DFT results

compound & space group & case & theory & remark & mean outward relaxation of the nearest neighbours around the defect [Å] & greatest distance moved by any host atom [Å] \\
\hline
orthorhombic CoN2O2I & No. 62 & neutral N vacancy (V_N) (site 2 of 2), cell size N_atoms = 48 & r2SCAN+D3(BJ) & - & -1.106 & 1.177 \\
orthorhombic CrNiGe & No. 63 & neutral Ni-on-Cr antisite (Ni_Cr), cell size N_atoms = 24 & DFT (PBEsol) & - & -0.005 & 0.057 \\
Sn2Ge3SiN8 & R3m & neutral Sn-on-Ge antisite, 28-atom cell & r2SCAN meta-GGA & - & 0.090 & 0.105 \\
trigonal TiMoSTe3 & No. 156 & neutral S-on-Mo antisite (S_Mo), cell size N_atoms = 54 & r2SCAN+rVV10 & - & 0.056 & 0.365 \\
triclinic In3Al3P4Sb2 & No. 1 & neutral In-on-Sb antisite (In_Sb) (next to 1 Al and 3 In), cell size N_atoms = 24 & r2SCAN meta-GGA & - & -0.006 & 0.132 \\
orthorhombic Hf2ZrN & No. 52 & neutral N vacancy (V_N), cell size N_atoms = 32 & r2SCAN meta-GGA & - & 0.038 & 0.049 \\
SrNiGe2 & P2/m & neutral Ni-on-Ge antisite (site 2 of 3), 32-atom cell & r2SCAN meta-GGA & - & 0.088 & 0.292 \\
tetragonal RhCoNiAl & No. 119 & neutral Rh vacancy (V_Rh), cell size N_atoms = 32 & r2SCAN meta-GGA & - & -0.058 & 0.123 \\
Mn2Ga2S5 & P-3m1 & neutral Ga vacancy, 36-atom cell & r2SCAN+rVV10 & not the ground state & -0.120 & 0.239 \\
trigonal Mg3RhAl3Si2 & No. 157 & neutral Rh-on-Si antisite (Rh_Si), cell size N_atoms = 54 & r2SCAN meta-GGA & - & -0.063 & 0.070 \\
tetragonal Cu8Sn & No. 139 & neutral Sn-on-Cu antisite (Sn_Cu) (next to 10 Cu and 2 Sn), cell size N_atoms = 27 & r2SCAN meta-GGA & - & 0.058 & 0.116 \\
tetragonal Sc9HfAl2 & No. 123 & neutral Al vacancy (V_Al), cell size N_atoms = 24 & r2SCAN meta-GGA & - & 0.054 & 0.086 \\
tetragonal BaMg2LaCo & No. 123 & neutral Mg vacancy (V_Mg), cell size N_atoms = 30 & r2SCAN meta-GGA & - & 0.098 & 0.617 \\
orthorhombic Si2GeSn & No. 40 & neutral Sn vacancy (V_Sn), cell size N_atoms = 32 & r2SCAN meta-GGA & - & -0.534 & 1.295 \\
V3Mo2 & R-3m & neutral V vacancy (next to 7 Mo and 7 V), 35-atom cell & r2SCAN meta-GGA & - & -0.018 & 0.108 \\
orthorhombic InB3P2As2 & No. 38 & neutral P-on-As antisite (P_As), cell size N_atoms = 72 & r2SCAN meta-GGA & - & -0.085 & 0.090 \\
trigonal SrSn2Se3 & No. 164 & neutral Se vacancy (V_Se) (next to 6 Sn), cell size N_atoms = 24 & r2SCAN meta-GGA & - & -0.107 & 0.548 \\
UMnO4 & Imma & neutral Mn-on-U antisite, 24-atom cell & DFT (PBEsol) & doubtful: the result may have an error that comes from the set-up or the analysis & -0.024 & 0.161 \\
rhombohedral Cs4HgP2 & No. 166 & neutral P-on-Hg antisite (P_Hg), cell size N_atoms = 28 & r2SCAN meta-GGA & - & -0.461 & 0.582 \\
trigonal Au4In3Sb3 & No. 156 & neutral Au vacancy (V_Au) (site 1 of 4), cell size N_atoms = 30 & r2SCAN meta-GGA & - & -0.080 & 0.389 \\
trigonal TaNbC2 & No. 157 & neutral Ta vacancy (V_Ta) (3-fold site), cell size N_atoms = 36 & r2SCAN meta-GGA & - & 0.458 & 0.459 \\
monoclinic CsRb3Cu2As2 & No. 6 & neutral As-on-Cu antisite (As_Cu), cell size N_atoms = 32 & r2SCAN meta-GGA & - & -0.065 & 0.552 \\
rhombohedral ScZr4Se8 & No. 166 & neutral Zr vacancy (V_Zr) (site 1 of 2), cell size N_atoms = 26 & r2SCAN meta-GGA & - & -0.026 & 0.184 \\
monoclinic Sr2PtI & No. 11 & neutral Sr vacancy (V_Sr) (7-fold site), cell size N_atoms = 32 & r2SCAN meta-GGA & - & 0.105 & 0.229 \\